1. aqueous cleavage of the Si-O bond of Si(OH)2-O in the ring Si(OH)2O(SiH2O)4 (a cluster model of SiO2) by H3PO4, microsolvated by 3 extra waters, 1 mol/L etchant, associative route: LC-ωPBE-D3(BJ)/SMD//B3LYP-D4 (remark: this method missed its lab check; in ωB97M-V/SMD it lies below a neighboring minimum, so is no barrier from that side) free energy of the Si–O bond-forming transition state TS1 relative to the isolated reactants at 25 °C 46.6 kJ mol⁻¹
2. a-InGaZnO<sub>4</sub>, Ga atom (bonded to 5 O; 3.04 Å from the defect) at an O vacancy holding one H (charge -1; as H on metal; the missing O was bonded to 1 In, 1 Ga and 1 Zn; nearest metals In at 1.5 Å, Ga at 1.6 Å, Ga at 2.6 Å, Ga at 3.5 Å and Ga at 3.6 Å): HSE06 on r²SCAN geometries (remark: such values missed their lab check; a learned potential made the glass; the structure isn't a minimum in HSE06; metals trap two of the electrons, and in HSE06 such forms are almost never as stable as charge +1) ⁷¹Ga quadrupolar coupling constant C_Q 10.1 MHz
3. alpha-quartz SiO<sub>2</sub> in No. 154, Os<sub>Si</sub>, total magnetization (μB): 1 for q = +1, 0 for q = 0: r2SCAN (remark: the spin is unsure; such energies were too low in their lab check) E<sub>em</sub> for electron capture at q = +1 (vertical, if radiative) 2.98 eV, vertical defect-to-conduction-band transition energy, initial charge 0 5.13 eV, vertical photoluminescence energy for hole capture at charge 0 1.48 eV, vertical optical ionization energy, hole to the valence band, initial charge state +1 3.63 eV
4. isolated neutral B–Se diatomic system, lowest-energy state found, with respect to the isolated atoms: scalar-relativistic PBE0 (remark: not checked against measurements) interaction energy at a separation of 0.1 Å 11780.3 eV, interaction energy at a separation of 0.125 Å 8148.5 eV, interaction energy at a separation of 0.15 Å 5879.9 eV, interaction energy at a separation of 0.2 Å 3349.4 eV, interaction energy at a separation of 0.25 Å 2105.2 eV, interaction energy at a separation of 0.3 Å 1430.1 eV
5. dissociation step *CCO → *CO + *C on the (111) facet of Ni: harmonic transition-state theory on optB88-vdW//rev-vdW-DF2 (remark: the same calculation in rev-vdW-DF2 missed its lab check on barriers) log10 of the forward rate constant in s⁻¹ at 200 °C 2.6, log10 of the forward rate constant in s⁻¹ at 300 °C 4.3, log10 of the forward rate constant in s⁻¹ at 400 °C 5.5, log10 of the reverse rate constant in s⁻¹ at 300 °C, per site at unit coverages 2.5
6. bcc Mo Σ5 (310)[001] symmetrical tilt grain boundary containing Mn, substitutional solute on the Mo site, 6.37 atoms nm⁻²: r²SCAN + Landauer transport (remark: this method missed its lab check on pure metals' clean boundaries; the functionals differ widely on the added resistance; what a magnetic solute adds depends strongly on the functional; the functionals differ on the solute's moment; may not be converged) ΔRA relative to the clean boundary 0.284 fΩ m², areal resistance 0.952 fΩ m², 1 − T̄ (T̄ = mean electron transmission probability) 53.9 %, conductance per area from the Landauer formula 0.5662 ×10¹⁵ S/m²
7. bare Ru(0001) slab, surface Ru atom (bonded to H and 9 Ru; level with the adsorbate-free surface's top heavy atom; one of 6 alike) beside reacted GeH4 (split into GeH (on Ru) and 3 × H (on Ru)), surface concentration Γ = 0.99 nm⁻²: r²SCAN on r²SCAN+rVV10 geometries (remark: other products may be lower) atoms-in-molecules (AIM) charge on Ru in the ground state 0.02 e, Bader atomic charge q(Ru) in the core-hole final state, hole charge counted -0.26 e
8. bare NiSi (010) substrate (Pnma axes, b < a, c), O atom (in Cl3MoO; bonded to Mo, and to Si of the surface) of reacted MoOCl4 (split into Cl3MoO (on Ni and Si) and Cl (on Si)), surface concentration Γ = 0.89 nm⁻²: PBEsol ΔSCF on r²SCAN+rVV10 geometries (remark: not checked against measurements; the thin slab distorts; the surface is metastable, as it has a lower form; other products may be lower) O 1s BE shift (after adding the work function of the surface without adsorbates, reference: O attached to Mo in MoOCl<sub>4</sub> vapor) -3.82 eV
9. removal of a neutral OH fragment from V(OH)<sub>2</sub>⁺ in vacuum to leave V(OH)⁺: ωB97M-V//ωB97X-D3(BJ) (remark: not checked against measurements) dissociation energy at 0 K 4.29 eV
10. hydrolysis of Si(OH)<sub>3</sub>–OSi(OH)F<sub>2</sub> (a cluster mimicking SiO<sub>2</sub>) at the Si–O bond promoted by H<sub>3</sub>PO<sub>4</sub>(aq), microsolvated by 3 extra waters, 1 mol/L etchant, associative route: ωB97M-V/C-PCM//B3LYP-D4 (remark: this method missed its lab check; in ωB97M-V/SMD it lies below a neighboring minimum, so is no barrier from that side) free energy of the Si–O bond-forming transition state TS1 relative to the isolated reactants at 25 °C 38.0 kJ mol⁻¹, TS2 free energy referenced to the free reactants (H-transfer step, T = 25 °C) 74.8 kJ mol⁻¹, free energy of the third transition state (Si-O bond breaking with hydrogen transfer) with respect to the isolated reactants at 25 °C 66.2 kJ mol⁻¹
11. a-In-Zn-O (cation ratio In:Zn = 1:2), O atom (bonded to 1 In and 3 Zn at 1.95 to 2.32 Å), non-defective cell, melt-quench realization 1: r²SCAN with semicore states (remark: such values missed their lab check; a learned potential made the glass) ¹⁷O quadrupole coupling constant (C_Q) -1.90 MHz
12. clean (100) surface of TiN, reaction [C4H9S]* + MoOF4 → F* + [C4H9S]MoOF3* at a full inhibitor layer of butanethiol (bound by BuSH → C4H9S* + ½ H2; 5.6 per nm²), surface cell area 1.78 nm²: optB88-vdW//r²SCAN+rVV10 (remark: not checked against measurements; in the adsorbed product the ligand only bridges to the surface; other bonds change too; the reference layer relaxed to a lower form) reaction energy to the adsorbed products, relative to the separated reactants -1.02 eV
13. gas-phase dissociative electron attachment e⁻ + ZrCp(NH2)2 → ZrCp(NH2)⁻ + NH2: B2GP-PLYP-D3(BJ)//ωB97X-D3(BJ) (remark: not checked against measurements; a ground state's spin is unsure; spin-contaminated) 0 K thermochemical limit for the reaction 4.14 eV
14. unsupported 5-cation-layer (111) slab cleaved from ferroelectric o-ZrO<sub>2</sub> (Pca21), polar axis along c, under +1.5% biaxial strain, clean surfaces: r²SCAN+rVV10 (remark: not checked against measurements) distance between cation planes 1 and 2, counting from the positively polarised side 2.877 Å, distance between cation planes 2 and 3, counting from the positively polarised side 2.941 Å, distance between cation planes 3 and 4, counting from the positively polarised side 2.929 Å, distance between cation planes 4 and 5, counting from the positively polarised side 2.912 Å
15. non-crystalline Al<sub>2</sub>O<sub>3</sub> with 7.2 surface OH groups per square nanometer, reaction [C4H9O3P]H* + MoOCl4 → [C4H9O3P]MoOCl3* + HCl at a full inhibitor layer of butylphosphonic acid (bound by BuPO3H2 + OH* → PC4H10O3* + H2O; 5.4 per nm²), less one molecule per cell,, 1.11 nm² periodic slab, gas held at 10 Pa: transition-state theory on rev-vdW-DF2//r²SCAN+rVV10 (remark: not checked against measurements; one patch of a glass that a learned potential made; the reference layer relaxed to a lower form; the slab has a lower form; with estimated vibrations) activation energy for reaction out of the adsorbed state from the Arrhenius equation at 400 °C 1.03 eV, log k (base 10, k in s⁻¹) for the surface reaction from the adsorbed state at 400 °C 4.2, log10 of the reaction probability per impingement at T = 400 °C -7.3
16. dissociative electron attachment to gas-phase C<sub>4</sub>F<sub>10</sub> yielding F⁻ and CF<sub>3</sub>CFCF<sub>2</sub>CF<sub>3</sub>, parent molecule: decafluorobutane: ωB97M-V//ωB97X-D3(BJ) (remark: not checked against measurements) 0 K thermochemical limit for the reaction 1.58 eV
17. w-BN with a 180° domain wall on (10-10), IDB* boundary on {10-10}, +4% equibiaxial strain ⊥ c: PBEsol (remark: not checked against measurements; the path didn't fully converge) areal energy barrier for rigid domain-wall motion by one step 1494.2 mJ/m²
18. gas-phase dissociative ionization e⁻ + SnH3(OiPr) → SnH3⁺ + OiPr + 2 e⁻: B2GP-PLYP-D3(BJ)//ωB97X-D3(BJ) (remark: not checked against measurements) 0 K thermochemical limit for the reaction 10.96 eV
19. Al<sub>2</sub>Ti in No. 65, Ti<sub>i</sub>, in the setting with a < b: PBEsol + transition-state theory with r²SCAN vibrations (remark: the same calculation in r2SCAN missed its lab check on diffusion in compounds; a lower path may exist; may not be converged with the cell's size) log₁₀ of the defect's own diffusivity parallel to c (cm²/s, not multiplied by defect concentration) at 300 °C -12.9
20. gaseous SnMeBr2⁺, singlet, cation of: dibromo(methyl)tin: ωB97X-D3(BJ) zero point energy (ZPE) 1.041 eV, harmonic wavenumber of the lowest-frequency vibration 45 cm^-1, maximum harmonic vibrational wavenumber 3210 cm^-1
21. a free-standing (100) film of 12 cation layers cut from antipolar orthorhombic (Pbca) Hf0.5Zr0.5O2, indexed on a 10.0 × 5.2 × 5.1 Å cell, Hf and Zr in alternate planes, bare: r²SCAN+rVV10 (remark: not checked against measurements; the k-mesh can miss a band edge) mean ionization potential (IP) of the top and bottom surfaces 7.41 eV, electron affinity averaged over both surfaces 3.29 eV, calculated VBM–CBM gap (counting any surface states) 4.11 eV
22. reaction Ir(MeCp)(chd)(g) + 9/4 CH3OH(g) → Ir(s) + 6 C2H4(g) + 9/4 CO(g), chd: 1,3-cyclohexadiene: ωB97M(2) with measured sublimation enthalpies (remark: the same calculation in ωB97M-V missed its lab check) reaction enthalpy at 298 K 4.06 eV
23. gas-phase reaction [MgH2]2 → 2 MgH2: a collision-limit estimate on PBE0-D3(BJ) (remark: not checked against measurements) log10 of an upper bound on the high-pressure rate constant in s⁻¹ at 200 °C 1.1, log10 of an upper bound on the high-pressure rate constant in s⁻¹ at 300 °C 3.7, log10 of an upper bound on the high-pressure rate constant in s⁻¹ at 400 °C 5.4
24. beta-Ga2O3 in C2/m, Si on Ga's site next to a vacancy of Ga, charge -1, spin 1/2, on the Ga site with 4 O at a mean 1.84 Å and the Ga site with 4 O at a mean 1.84 Å, about Cs symmetry, nucleus: Ga with 6 O at 1.91 to 2.12 Å, 2.01 Å from the atom with the most spin: PBEsol on HSE06 geometries (remark: this charge is never the stable one; the isotropic part lacks core polarization) isotropic hf interaction constant a of ⁶⁹Ga -71.7 MHz, axial hyperfine coupling constant b of ⁶⁹Ga (with A∥ = a + 2b) 0.33 MHz
25. wurtzite InN in P63mc, Sn on In's site, charge +1, no free-carrier scattering, 1e20 defects/cm³, 300 K, relaxation-time approximation: r²SCAN + T-matrix and Boltzmann transport (remark: this method missed its lab check on dopants that give free carriers; the defect's scattering is probably a little low) phonon frequency at 50% cumulative lattice thermal conductivity 2.2 THz, phonon mean free path ℓ at which the normalised accumulated κ is 50% 220 nm
26. adsorbate-free Co(0001) surface, ordered monolayer of the carboxylic acid C9H18O2 (R-COOH → RCOO* + ½ H2, R = octyl), molecules packed at 4.76 per nm², 1 to a cell: rev-vdW-DF2 (remark: this kind of calculation missed its lab check; such tilts were far too large) chain tilt angle from the surface normal 35 degrees
27. amorphous HfO<sub>2</sub> surface carrying 6.7 × 10¹⁴ OH/cm², band of the O-H stretch of hydrogen-bonded OH bonded to two Hf (the higher in wavenumber of 2 such; one mode per cell), 1.2 nm² surface cell: PBEsol (remark: not checked against measurements; one small patch, and a learned potential made the glass) absolute IR intensity A per cell (E-field perpendicular to the surface) 10 km/mol
28. Cd-substituted polar orthorhombic HfO<sub>2</sub> with Cd on 9.38% of cation sites and 4.69% of the O sites vacant to compensate it, no applied stress, random alloy modelled by one Hf<sub>29</sub>Cd<sub>3</sub>O<sub>61</sub> SQS, single-domain, axis convention: 1 the longest axis, 3 parallel to P on the fluorite-referenced branch: PBEsol (remark: not checked against measurements) elastic constant C<sub>44</sub> 72 GPa, elastic constant C<sub>55</sub> 64 GPa, elastic constant C<sub>66</sub> 94 GPa
29. gaseous BiO, name: bismuth monoxide: ωB97M-V//ωB97X-D3(BJ) Bi 6p AO contribution to the ionized MO (vertical ionization) 77 %, O 2p AO contribution to the ionized MO (vertical ionization) 21 %, rms radius of the orbital vacated by ionization without geometry relaxation 1.8 Å
30. reaction SiH2I2* → SiH2I* + I* on Si-terminated PtSi(011) (axes b < a < c) precovered with 6.3 Cl per nm², supercell area of 1.58 nm²: harmonic transition-state theory on RPBE//rev-vdW-DF2 (remark: the barrier may be too high, as the path starts above the reactants' lowest state; the layer rearranges into a higher form than its reference, and a lower one may exist) log10 of the probability of reaction per impinging gas molecule at 300 °C, provided the layer does not block it -32.2
31. proton-transfer transition state of the gas-phase ligand exchange WCl<sub>6</sub> + CH<sub>3</sub>CH(CH<sub>3</sub>)OH → W(CH<sub>3</sub>CH(CH<sub>3</sub>)O)Cl<sub>5</sub> + HCl, singlet PES: ωB97X-V W-Cl distance (breaking bond) 3.05 Å, breaking-bond W-Cl MBO 0.43, H-O distance (breaking bond) 1.18 Å, breaking-bond H-O MBO 0.42, forming W–O bond length 2.02 Å, Mayer bond order of the developing tungsten–oxygen bond 0.74
32. amorphous HfSiO4, one Ar atom, at one cell's bottleneck, in a ring of 4 Hf, 2 Si and 6 O atoms, centred 2.01 Å from the nearest atom of the undisturbed glass, closest contact Ar to O 2.61 Å: rev-vdW-DF2 on r²SCAN+rVV10 geometries (remark: not checked against measurements; a learned potential made the glass; the top is approximate, as no saddle converged) permeation activation energy E<sub>P</sub> (maximum along the most favorable pathway through the glass, measured from the free gas) 1.51 eV, migration barrier from the lowest-energy site to the highest saddle point on the most favorable path through the glass 1.80 eV